compound & theory & theoretical density [g cm⁻³] & energy relative to competing phases [meV/atom] \\
\hline
12R-Ba4CeMn3O12 & r2SCAN+U & 6.19 & -9 \\